Crystal & Space group & Theory & Result & experimental value \\
\hline
PaMn$_{3}$O$_{6}$ & P1 & r²SCAN+U shifted to the HSE06 gap & n$_{∞}$ 2.21; ε$_{∞}$ 4.88; RI at 589 nm 2.39; zero-frequency electronic birefringence Δn(0) 0.254; 589 nm birefringence 0.423; direct absorption edge (α = 1 μm⁻¹) 2.62 eV & - \\
C$_{8}$H$_{6}$Cl$_{3}$NO & Pc & r²SCAN+rVV10 shifted to the HSE06 gap & n$_{∞}$ 1.82; ε$_{∞}$ 3.33; RI at 589 nm 1.87; zero-frequency electronic birefringence Δn(0) 0.350; 589 nm birefringence 0.403; Abbe coefficient 22 & - \\
MoTlK$_{2}$Cl$_{8}$ & P2/m & r²SCAN+U+rVV10 shifted to the HSE06 gap & n$_{∞}$ 1.87; ε$_{∞}$ 3.50; RI at 589 nm 1.92; zero-frequency electronic birefringence Δn(0) 0.135; 589 nm birefringence 0.313; direct absorption edge (α = 1 μm⁻¹) 1.78 eV & - \\
Ca$_{3}$SbP & R3c & r²SCAN+rVV10 shifted to the HSE06 gap & n$_{∞}$ 2.78; ε$_{∞}$ 7.74; RI at 589 nm 3.47; zero-frequency electronic birefringence Δn(0) 0.011; 589 nm birefringence 0.051; direct absorption edge (α = 1 μm⁻¹) 2.08 eV & - \\
Pb$_{2}$SrO$_{2}$Cl$_{2}$ & C2/m & r²SCAN+rVV10 shifted to the HSE06 gap & n$_{∞}$ 2.01; ε$_{∞}$ 4.04; RI at 589 nm 2.08; zero-frequency electronic birefringence Δn(0) 0.100; 589 nm birefringence 0.110; Abbe coefficient 20 & - \\
Ba$_{5}$Sb$_{2}$ & C2/c & r²SCAN+rVV10 shifted to the HSE06 gap & n$_{∞}$ 4.74; ε$_{∞}$ 22.4; RI at 589 nm 3.09; zero-frequency electronic birefringence Δn(0) 0.320; 589 nm birefringence 0.460; direct absorption edge (α = 1 μm⁻¹) 0.20 eV & - \\
InAgGeSe$_{4}$ & I$\bar{4}$ & r²SCAN+rVV10 shifted to the HSE06 gap & n$_{∞}$ 2.65; ε$_{∞}$ 7.01; RI at 589 nm 3.04; zero-frequency electronic birefringence Δn(0) 0.058; 589 nm birefringence 0.114; direct absorption edge (α = 1 μm⁻¹) 2.04 eV & - \\
C$_{6}$H$_{10}$N$_{4}$O & P$\bar{1}$ & r²SCAN+rVV10 shifted to the HSE06 gap & n$_{∞}$ 1.63; ε$_{∞}$ 2.66; RI at 589 nm 1.66; zero-frequency electronic birefringence Δn(0) 0.329; 589 nm birefringence 0.359; Abbe coefficient 32 & - \\
TiIrZnGa & F-43m & r²SCAN shifted to the HSE06 gap & n$_{∞}$ 4.82; ε$_{∞}$ 23.3; RI at 589 nm 6.78; direct absorption edge (α = 1 μm⁻¹) 1.12 eV; theoretical optical absorption onset relative to E$_{g}$ 0.43 eV; direct absorption edge (α = 10 μm⁻¹) 1.59 eV & - \\
AgCaF$_{5}$ & P$\bar{1}$ & r²SCAN shifted to the HSE06 gap & n$_{∞}$ 1.70; ε$_{∞}$ 2.89; RI at 589 nm 1.96; zero-frequency electronic birefringence Δn(0) 0.163; 589 nm birefringence 0.492; direct absorption edge (α = 1 μm⁻¹) 2.19 eV & - \\
NbTi$_{3}$RbO$_{9}$ & Pmn2$_{1}$ & r²SCAN shifted to the HSE06 gap & n$_{∞}$ 2.15; ε$_{∞}$ 4.61; RI at 589 nm 2.22; zero-frequency electronic birefringence Δn(0) 0.135; 589 nm birefringence 0.157; Abbe coefficient 22 & - \\
Na$_{4}$Mn$_{2}$P$_{2}$O$_{7}$F$_{6}$ & P2/c & r²SCAN+U shifted to the HSE06 gap & n$_{∞}$ 1.56; ε$_{∞}$ 2.43; RI at 589 nm 1.58; zero-frequency electronic birefringence Δn(0) 0.066; 589 nm birefringence 0.078; Abbe coefficient 43 & - \\
Ga$_{4}$MnMgSe$_{8}$ & C2 & r²SCAN+rVV10 shifted to the HSE06 gap & n$_{∞}$ 2.49; ε$_{∞}$ 6.18; RI at 589 nm 2.65; zero-frequency electronic birefringence Δn(0) 0.002; 589 nm birefringence 0.005; Abbe coefficient 11 & - \\
Na2BaAl4Si4O16 & Iba2 & r²SCAN shifted to the HSE06 gap & n$_{∞}$ 1.55; ε$_{∞}$ 2.41; RI at 589 nm 1.56; zero-frequency electronic birefringence Δn(0) 0.005; 589 nm birefringence 0.005; Abbe coefficient 75 & Na2BaAl4Si4O16 (banalsite, Ibam): refractive index = 1.5695 (at 589 nm, least principal value, natural mineral, near-ideal composition) \\
FeCdBiO$_{4}$ & Cmcm & r²SCAN+U shifted to the HSE06 gap & n$_{∞}$ 2.26; ε$_{∞}$ 5.12; RI at 589 nm 2.39; zero-frequency electronic birefringence Δn(0) 0.097; 589 nm birefringence 0.107; Abbe coefficient 11 & - \\
LaCoTcO6 & P312 & r²SCAN+U shifted to the HSE06 gap & n$_{∞}$ 2.49; ε$_{∞}$ 6.19; RI at 589 nm 2.60; zero-frequency electronic birefringence Δn(0) 0.172; 589 nm birefringence 0.252; direct absorption edge (α = 1 μm⁻¹) 1.83 eV & - \\